Simulation summary

compound & space group & system & theory & remark & result \\
\hline
gallium substituting for hafnium near the interface of amorphous HfO2 on amorphous InGaZn4O7 & - & 0.4 Å into the amorphous HfO2 from interface 2, at a site bonded to 7 O, Fermi level at the VBM of amorphous InGaZn4O7, against α-Ga and hcp Hf & HISS & one site in one model; a hybrid's energy for a metal is a doubtful reference; not checked against measurements & formation energy (charge +1) 5.54 eV; formation energy (charge 0) 8.04 eV; formation energy (charge -1) 9.64 eV \\
Ti2CN & I41/amd & B interstitial migration, in the slowest direction, along [001] & r2SCAN+rVV10 + harmonic transition-state theory on rescaled r2SCAN geometries and vibrations & not checked against measurements; most of the impurity would be trapped at vacancies, so a measured diffusivity would be lower & log10 of the diffusivity in m²/s (100 °C) -23.0; log10 of the diffusivity in m²/s (400 °C) -15.7; log10 of the diffusivity in m²/s (800 °C) -12.3; activation energy of diffusion (Arrhenius slope at 400 °C) 1.22 eV; log10 of the diffusion prefactor D0 in m²/s (400 °C) -6.5 \\
amorphous 1:3:2 indium-gallium-zinc oxide & - & O atom (bonded to 2 Ga and 1 Zn; 2.15 Å from the defect) at interstitial H (charge +1; as a hydroxyl; nearest metals Ga at 2.4 Å, In at 2.6 Å, Ga at 2.7 Å, Zn at 2.9 Å and Ga at 3.2 Å) & LAK on r2SCAN geometries & such values missed their lab check; a learned potential made the glass & quadrupole coupling C_Q of ¹⁷O 5.16 MHz \\
wurtzite GaN & P63mc & W on Ga's site, charge +2, spin 1/2, about Cs symmetry, nucleus: Ga with 4 N at 1.92 to 2.03 Å, 3.27 Å from the atom with the most spin, mean of 2 alike & HSE06 & the isotropic part lacks core polarization & isotropic ⁶⁹Ga hyperfine coupling a 39.1 MHz; axial ⁶⁹Ga hyperfine coupling b (A∥ = a + 2b) 2.27 MHz \\
alpha-quartz SiO2 & P3221 & S on O's site next to Sn on Si's site, charge +1, spin 1/2, about C1 symmetry, nucleus: Si with 3 O at 1.58 to 1.59 Å and 1 S at 2.17 Å, 2.17 Å from the atom with the most spin & DD-PBE0 on HSE06 geometries & the isotropic part lacks core polarization & isotropic ²⁹Si hyperfine coupling a 21.6 MHz; axial ²⁹Si hyperfine coupling b (A∥ = a + 2b) 0.54 MHz \\
gaseous SbCl3(NMe3) & - & name: trichloro(trimethylamine)antimony & ωB97M-V without VV10//ωB97X-D3(BJ) & - & dipole moment 6.49 D \\
diamond (carbon) & - & substitutional La dopant (La(C)), neutral, 1 unpaired electron, 1e20 defects/cm³, 300 K, relaxation-time approximation & HSE06 (partly with r2SCAN force constants) + T-matrix and Boltzmann transport & the same calculation in r2SCAN missed its lab check; leaves out scattering by the defect's spin or reorientation; rough, as its electronic state depends on the k-points; the force constants are rough & phonon frequency (below which 50% of the heat is carried) 12 THz; phonon mean free path (below which 50% of the heat is carried) 130 nm \\
bare Ir(111) & - & band of the skeletal bend at CH bonded to two C, Ir and Pt (mixed with the skeletal bend at CH bonded to two C and Pt; the lower in wavenumber of 2 such; one mode per cell) at the reacting site after the step Pt(MeCp)Me3 → C9H15Pt* + H* (Pt(MeCp)Me3 dissociates at a C-H bond of the ring's methyl), 1.0 nm² cell & PBEsol & not checked against measurements; the product may have lower forms & infrared intensity (per cell, field normal to the surface) 0.0 km/mol \\
amorphous In-Ga-Zn oxide (In:Ga:Zn = 2:3:1) & - & In atom (neighbours O at 2.18, 2.21, 2.23, 2.29 and 2.43 Å; H at 1.72 Å; nearest metal Ga at 3.04 Å; 1.72 Å from the defect) at interstitial H (charge -1; as H on metal; nearest metals In at 1.7 Å, In at 3.0 Å, Ga at 3.1 Å, Ga at 3.3 Å and Ga at 3.6 Å) & r2SCAN ΔSCF & not checked against measurements; a learned potential made the glass; usually not the lowest form at this charge; without the cell's charged background, about 0.2 eV higher per unit of positive charge & core-level In 3d binding-energy shift (relative to its element's mean in the defect-free film) -0.21 eV \\
sapphire (aluminum oxide) & - & Ga–vacancy defect pair (Ga(Al)–Va(O)), charge +1, spin 1/2, about C1 symmetry, nucleus: O with 3 Al at 1.83 to 1.98 Å and 1 Ga at 2.05 Å, 2.05 Å from the atom with the most spin & HSE06 & this charge is never the stable one & principal ¹⁷O hyperfine value (smallest in size) -27.9 MHz; principal ¹⁷O hyperfine value (middle in size) -28.0 MHz; principal ¹⁷O hyperfine value (largest in size) -52.1 MHz; core-polarization part of the isotropic ¹⁷O hyperfine coupling 6.02 MHz \\
insertion SiH2I2(g) + SiHCl(g) → SiH2ISiHClI(g) & - & - & transition-state theory with Eckart tunneling on ωB97M-V//ωB97X-D3(BJ) & this method missed its lab check on rates; overstated, as the saddle lies below the reactants; may be far slower at low pressure & log10 of the reaction probability per collision (100 °C, high-pressure limit) -4.5; log10 of the reaction probability per collision (200 °C, high-pressure limit) -4.6; log10 of the reaction probability per collision (300 °C, high-pressure limit) -4.7; log10 of the reaction probability per collision (400 °C, high-pressure limit) -4.8 \\
amorphous 3:2:1 indium-gallium-zinc oxide & - & O atom (bonded to 3 In and 1 Zn at 1.98 to 2.30 Å), defect-free, quenched sample 8 & HSE06 on r2SCAN geometries & such values missed their lab check; a learned potential made the glass & quadrupole coupling C_Q of ¹⁷O -1.25 MHz \\
Mg_Ga + H near the interface of amorphous HfO2 on amorphous InGaZnO4 & - & 3.1 Å into the amorphous InGaZnO4 from interface 1 & HSE06 & one site in one model; its depth differs with its charge; not checked against measurements & passivation reaction energy (negative if exothermic) exchanging atoms with H2 molecules (Fermi level at mid-gap of amorphous InGaZnO4) -2.40 eV \\
zirconium orthosilicate (ZrSiO4) & I41/amd & Ni at the Si position (Ni(Si)) & HSE06 & a charge may not be stable; the carriers may be the host's own; this method missed its lab check & highest stable charge 2 e; lowest stable charge -3 e \\
α-quartz germania & P3121 & Al–F defect pair (Al(Ge)–F(O)), charge +1, spin 1/2, about C1 symmetry, nucleus: O with 1 Al at 1.69 Å and 1 Ge at 1.73 Å, 2.76 Å from the atom with the most spin & PBEsol on HSE06 geometries & HSE06, which gave the structure, may spread the hole too far & isotropic ¹⁷O hyperfine coupling a -6.15 MHz; axial ¹⁷O hyperfine coupling b (A∥ = a + 2b) -22.1 MHz; quadrupole coupling eQVzz/h of ¹⁷O -4.72 MHz; net spin on the atom (in its Voronoi cell) 0.145 electrons \\
the reaction cyclo[CH2CH2CH2CH2CH2CH2CH2CH]* → cyclo[CH2CH2CH2CH2CH2CH2CHCH]* + H* on Al/Cu-terminated η2-CuAl(001) (axes b < c < a) & - & - & harmonic transition-state theory on optB88-vdW//rev-vdW-DF2 & the same calculation in rev-vdW-DF2 missed its lab check on barriers & log10 of the forward rate constant in s⁻¹ (200 °C) 3.3; log10 of the forward rate constant in s⁻¹ (300 °C) 5.0; log10 of the forward rate constant in s⁻¹ (400 °C) 6.3; log10 of the backward rate constant in s⁻¹ (300 °C, per site at unit coverages) 4.7 \\
InAl3As4 & P-43m & Sc at the In position (Sc(In)), an ordered alloy & r2SCAN & - & distance from the Sc atom to its nearest neighbour, As (charge 0) 2.61 Å; displacement of the Sc atom from the lattice site (charge 0) 0.01 Å \\
the aqueous cleavage of the Ge-Ge bond of GeH2(OH)-GeH3 (a cluster model of germanium) by NH2O⁻ & - & 3 further explicit waters, etchant at 1 mol/L, associative path & r2SCAN-D4/SMD//B3LYP-D4 & this method missed its lab check & Gibbs energy of the reactant complex relative to the separated reactants (25 °C) 2.5 kJ/mol; Gibbs energy of the first intermediate relative to the separated reactants (adduct, 25 °C) 6.6 kJ/mol; Gibbs energy of the second transition state relative to the separated reactants (Ge-Ge breaks, 25 °C) 64.9 kJ/mol; Gibbs energy of the second intermediate relative to the separated reactants (with the bond broken and a new group on the center, 25 °C) 45.6 kJ/mol; Gibbs energy of the third transition state relative to the separated reactants (H transfer, 25 °C) 62.7 kJ/mol; Gibbs energy of the product complex relative to the separated reactants (25 °C) 6.5 kJ/mol \\
nickel disilicide (NiSi2) & Fm-3m & Sn interstitial migration & r2SCAN & - & Bader charge of Sn (in the lowest state) 0.56 e; magnetic moment of Sn (in the lowest state) 0 μB; relaxation volume (in the lowest state) 30.1 Å³; shortest Sn-Ni distance (in the lowest state) 2.49 Å; shortest Sn-Si distance (in the lowest state) 2.76 Å \\
niobium mononitride (NbN) & P-6m2 & F trapped at a vacancy of Nb, F next to 2 Nb and 4 N & r2SCAN & - & vibrational energy ħω of F in the fixed host (lowest of three modes) 43 meV; vibrational energy ħω of F in the fixed host (middle of three modes) 55 meV; vibrational energy ħω of F in the fixed host (highest of three modes) 75 meV \\
rutile (titania) & - & Mn at the Ti position (Mn(Ti)), net spin 4 μB at charge -1 and 5 μB at charge -2 & HISS & depends on the cell's size; the host also self-traps holes; such barriers missed their lab check, and real ones can be far lower & Marcus capture barrier (hole capture at charge -2) 0.27 eV \\
bare Cu(111) slab & - & C atom (bonded to 3 H and O; one of 3 alike) of intact adsorbed SiPh(OMe)3, coverage 0.67 per nm² & r2SCAN ΔSCF on r2SCAN+rVV10 geometries & not checked against measurements & core-level C 1s binding-energy shift (relative to C bonded to 3 H and O in gaseous SiPh(OMe)3, after adding the adsorbate-free surface's work function) -0.61 eV; initial-state part of the C 1s shift (relative to C bonded to 3 H and O in gaseous SiPh(OMe)3, after adding the adsorbate-free surface's work function) 1.50 eV; final-state (screening) part of the C 1s shift (relative to C bonded to 3 H and O in gaseous SiPh(OMe)3, after adding the adsorbate-free surface's work function) -2.11 eV \\
a shorted capacitor of wurtzite Al0.67Sc0.33N (0001) between W(110) electrodes & - & 8 cation planes thick, ordered alloy with zigzag chains of the rarer cation, bcc W strained to fit the film, abrupt single-domain model, with 1 N added for each outermost cation at its top interface, polarized toward the top interface & PBEsol on r2SCAN+rVV10 geometries & not checked against measurements; includes any change in the interface's reconstruction & energy change from the stoichiometric interface (relative to N2 at 0 K, uncorrected) -1.85 eV per N added \\
vanadium on Mo's site beside O on Te's site in free-standing monolayer 2H-MoTe2 & - & - & rev-vdW-DF2 & - & most stable charge with Fermi level in mid gap -1 e \\
GaAs(110) with 1 ML of OH on Ga and 1 ML of H on As (1 ML = one per top-layer atom of that element) & - & F atom (in F5W; bonded to W; F-W 1.85 Å; one of 4 alike) of the adsorbed product of the step O-H* + WF6 → O-WF5* + HF, coverage 0.74 per nm² & r2SCAN ΔSCF on r2SCAN+rVV10 geometries & not checked against measurements; the surface is metastable, as it has a lower form; the product may have lower forms & initial-state part of the F 1s shift (relative to F bonded to W in gaseous WF6) -1.41 eV \\
gallium zinc oxide (amorphous, 1 Ga per 5 Zn) & - & O atom (neighbours Zn at 1.92 Å (which has 4 O), Zn at 1.97 Å (4 O), Zn at 1.98 Å (5 O), Zn at 2.25 Å (5 O)), defect-free, quenched sample 7, rearranged to a lower form, 1 eV broadening, energy scale calibrated to ZnO's measured peak & r2SCAN with half a core hole & not checked against measurements; a learned potential made the glass & peak cross-section of the O K-edge absorption (1st of 3 peaks) 1.35 Mb; peak cross-section of the O K-edge absorption (2nd of 3 peaks) 0.76 Mb; peak cross-section of the O K-edge absorption (3rd of 3 peaks) 0.63 Mb \\
unsupported 6-cation-layer (111) slab cleaved from ferroelectric o-Hf0.5Zr0.5O2 (Pca21) & - & polar axis c, Hf and Zr in alternate planes, with 1 × (OH⁻ added on the positive face and H⁺ added on the negative face), doped with 1 Ge for Hf per 45 Å² cell, dopants in the outermost cation layer at the polarization's negative face & r2SCAN on r2SCAN+rVV10 geometries & not checked against measurements; includes a lasting rearrangement of the host & solution energy (taking up rutile GeO2 and giving off monoclinic HfO2) 0.473 eV per Ge \\
Co/ZrN(100) (single adatom, bare surface) & - & - & r2SCAN+rVV10 & the program warned about an electronic state & distance to the nearest Zr atom (at the easiest hop's saddle) 2.74 Å; height above the clean surface's outermost atom (at the easiest hop's saddle) 2.17 Å; Bader charge (at the easiest hop's saddle) -0.44 e; magnitude of its Hirshfeld spin moment (at the easiest hop's saddle) 2.22 μB \\
decomposition of N2O* into N2* and O* over Rh(111) with MeCp preadsorbed at 1.9 × 10¹⁴ cm⁻² & - & 1.57 nm² cell & optB88-vdW//rev-vdW-DF2 & the same calculation in rev-vdW-DF2 missed its lab check on clean surfaces' barriers & activation barrier from the adsorbed reactant 0.07 eV; reverse activation barrier from the separately adsorbed products 2.40 eV; energy of the transition state relative to the gas-phase reactant -0.85 eV \\
reaction Ni(iPr-amd)2* → Ni(iPr-amd)* + iPr-amd* on Al/Ni-terminated NiAl(110) precovered with 3.0 C2H5 per nm² & - & 1.64 nm² cell, iPr-amd: N,N'-diisopropylacetamidinate & RPBE//rev-vdW-DF2 & the surface itself rearranges; the clean surface was searched harder than the layer; DFT didn't follow the whole path; it binds differently on the clean surface & energy of the transition state less that on the clean surface, both relative to the gas 1.90 eV \\
tungsten diselenide (WSe2) & - & recoiling Se atom, 2H polytype, bonded to 3 W, 150-atom cell at 0 K, at r2SCAN+rVV10's lattice, kicked along [-0.18 -0.82 1 0.12], 50° from pointing at a bonded neighbour, on a line that passes 0.8 Å from the W atom 4.1 Å ahead, one trajectory after a recoil of 51.4 eV & HSE06 on r2SCAN geometries & not checked against measurements & potential energy over the perfect crystal's (at the trajectory's highest frame) 39.27 eV \\
Al(CH3)3F_ads + WOF3_ads → Al(CH3)2F_ads + WO(CH3)F3_ads over W(110) & - & - & rev-vdW-DF2 & a lower path, on which other bonds change too, may exist; further bonds break past the saddle & Al-C distance in the transition state (breaking bond) 2.15 Å; C-W distance in the transition state (forming bond) 2.45 Å; magnitude of the transition state's imaginary frequency (rigid slab) 163 cm-1; net Bader charge on the adsorbate in the transition state -2.10 e; zero-point correction to the forward barrier 0.01 eV \\